Simulation summary

We ran r2SCAN+rVV10 on a surface Al atom (bonded to 6 Al, and to 2 O of the adsorbate; 0.2 Å above the adsorbate-free surface's top heavy atom) beside reacted O3 (split into 3 × O (on Al)) on bare Al(111) slab (coverage 0.91 per nm²) (remark: other products may be lower) and found that its shortest bond length Al-Al is 2.75 Å, its longest bond length Al-Al is 2.91 Å and its bond length Al-O (to the adsorbate) is 1.82 Å.